ZrMnFe4 (No. 216) | r2SCAN | cell volume per atom: 13.8 Å³ per atom
calcite lutetium borate (No. 167) | PBE0 (remark: without LO-TO splitting) | maximum zone-center phonon frequency (no LO-TO splitting): 1269 1/cm
lithia (No. 136), (110) slab | r2SCAN | ionization potential: 3.32 eV
sodium lutetium fluoride (No. 143) | r2SCAN | compression modulus: 91 GPa
CsInP (C2/m) | r2SCAN | compression modulus: 26 GPa
InWO4 (No. 31), element: O | r²SCAN, initial state alone | site-averaged O 1s BE (initial-state approximation): 527.95 eV | span of 1s core-level energies over all oxygen sites without final-state effects: 0.32 eV
scheelite-type yttrium chromate(V) | r2SCAN (remark: the magnetic order is undecided) | magnetization M: 0.17 μB/atom
CsRbInSb2 (Pnma) | r²SCAN+rVV10 | crystal density: 4.55 g cm⁻³ | E_coh per atom: 2.53 eV atom⁻¹
CsNiCuP2 (No. 129) | r2SCAN | calculated band-gap energy: 0.00 eV
r-boron monosulfide | optB86b-vdW | magnetization M: 0.00 μB/atom
Al3BC (Pnma) | r2SCAN | compression modulus: 152 GPa
Li5Al4 (No. 164), (0001) slab | r2SCAN | work function: 2.67 eV
karrooite (magnesium dititanate) (No. 63), (110) slab | r2SCAN | E_surf: 0.88 J/m2
Tl2Cd2ZnS4 (No. 72) | r²SCAN+rVV10 | cell volume per atom: 24.6 Å³ per atom
Ti2Ta2O9 (No. 12) | r2SCAN | shear modulus G: 55.8 GPa | Young's modulus E: 145 GPa
TiNb3 (Fm-3m) | r2SCAN | crystal density: 7.60 g cm⁻³ | formation energy ΔEcp relative to the most competing phases: 43 meV/atom | E_coh per atom: 5.95 eV atom⁻¹ | density of states at the Fermi level: 1.44 per eV per atom